Calculated properties

[DFT-HSE06] Rb3As2 in No. 15, neutral vacant Rb site (VRb) (14-fold site), 30-site supercell: density of states within about 0.4 eV of the Fermi level = 0.799 states/eV per atom
[DFT-PBEsol] Pd2Cu7AlSn2 in No. 44: density of states within about 0.4 eV of the Fermi level = 0.339 states/eV per atom, energy of mixing from Pd2Cu7Sn3 and Pd2Cu7Al3 in the Imm2 structure = 3.944 meV/atom
[DFT-HSE06] Zr2AuAl2 in C2/m: density of states within about 0.4 eV of the Fermi level = 0.421 states/eV per atom, shear modulus (Hill average) = 64.02 GPa, Young's modulus (Hill average) = 164.4 GPa, Poisson's ratio (Hill average) = 0.284
[DFT-r2SCAN] Ca2Pd3AuGa4 in No. 115, neutral Au-on-Ca antisite (AuCa), 30-site supercell: density of states within about 0.4 eV of the Fermi level = 0.450 states/eV per atom
[DFT-PBEsol] Y2Pt3PdGa4 in No. 115, neutral vacant Pt site (VPt) (4-fold site), 30-site supercell: density of states within about 0.4 eV of the Fermi level = 0.546 states/eV per atom
[OFR2] Cr3Ge in Pm-3n, Ni substituting for Ge, 1 in 8: density of states within about 0.4 eV of the Fermi level = 0.776 states/eV per atom
[DFT-PBEsol] YPd6Zn5 in No. 65: density of states within about 0.4 eV of the Fermi level = 0.293 states/eV per atom, shear modulus (Hill average) = 47.10 GPa, Young's modulus (Hill average) = 127.7 GPa, Poisson's ratio (Hill average) = 0.355, longitudinal speed of sound in a polycrystal = 4.614 km/s, transverse speed of sound in a polycrystal = 2.185 km/s
[DFT-HSE06] TiPdZnAl in F-43m, neutral Ti-on-Pd antisite, 32-atom cell: density of states within about 0.4 eV of the Fermi level = 0.285 states/eV per atom